crystal  space group  system  method  remark  calculated band gap [eV]  experiment
Ba4RhP  C2/m  +1.6% biaxial strain in the (001) plane  AM05  -  0.00  -
orthorhombic Co₄HfSc₃  #47  -  r2SCAN  -  0.00  -
trigonal Zn₅MgSe₂Te₄  #156  lattice parameters set to MgCd₅Se₂Te₄ values  HSE06  -  1.11  -
monoclinic SnHfGe₂O₈  #12  -  HSE06  -  3.72  -
trigonal Ga₅InP₂Sb₄  #156  -  HSE06  -  0.00  -
monoclinic Ti₂TaSe₆  #12  biaxially strained by -3.6% in the (001) plane  r2SCAN+D3(BJ)  -  0.00  -
WSi  P213  +4.5% uniaxial strain along [111]  HSE06  -  0.00  -
wurtzite aluminum nitride  #186  shear strain of +2.25% between the [112̄0] and [11̄00] directions  HSE06  -  5.61  unstrained AlN (adamantine, P63mc): band gap = 6.2 eV (300 K)
LiInGeSe4  I-4  -  r2SCAN50  -  4.89  -
hexagonal EuCsTe₂  #194  +2.4% axial strain along [0001] at fixed cross-section  PBEsol  -  0.00  -
hexagonal TlLaSeTe  #187  -  PBEsol  -  1.16  -
tetragonal Ru₂CeAs₂  #139  biaxially strained by +2% in the (001) plane  LDA  -  0.00  -
GeSb6S10  R-3m  at 0.5 GPa  rev-vdW-DF2  -  0.25  -
tetragonal MnPb₄Se₂Te₃  #107  biaxially strained by +2.4% in the (001) plane  HSE06  not the ground state  0.87  -
cubic Mg₆NAsBi₂  #225  -  HSE06  -  0.77  -
rhombohedral Y₂SSe₂  #160  -  HSE06+D3(BJ)  -  2.66  -
triclinic AuTl₂I₃Br₂  #2  -  HSE06  -  0.96  -
cubic PdCoV₆  #200  -  HSE06  -  0.00  -
Sn3Si5C6Ge2  P3m1  -0.8% biaxial strain in the (0001) plane  HSE06  -  0.00  -
alpha-PbO2  Pbcn  -0.8% uniaxial strain along [001]  r2SCAN  -  0.00  unstrained PbO2 (β, P42/mnm): optical gap = 1.7 eV
orthorhombic AlGaCu₂Se₄  #39  -  HSE06  -  0.83  CuAl0.5Ga0.5Se2 (alloy): band gap = 2.21 eV (single crystal, 10 K, from A exciton series, wavelength-modulated reflectivity)
tetragonal MnRbSb  #129  lattice parameters set to RbMnBi values  HSE06  -  1.59  -
tetragonal VNaCs₂ClF₅  #107  magnetic moments reversed on every other (101) plane  HSEsol  -  3.47  -
monoclinic VPt₂S₆  #12  -  rVV10  -  0.00  -